HSE06 predicts that one Al atom replacing In in the vicinity of the bixbyite-type In2O3(001)/amorphous Al2O3 interface (1.1 Å into the bixbyite In2O3 from interface 1) (remark: one site in one model; shallow levels aren't counted) has a most stable charge state for E_F at the bixbyite In2O3 VBM of 2 e and a net charge of the most stable defect state when E_F coincides with E_C of bixbyite In2O3 of 0.00 e.